{"compound": "O vacancy with added N near the interface of SiO₂ on the (001) surface of Si (model 3)", "system": "within non-crystalline SiO₂, 5.6 Å from interface no. 1", "method": "TASK", "remark": "one site in one model; shallow levels aren't counted", "charge state stable for all Fermi levels in the Si band gap [e]": -1}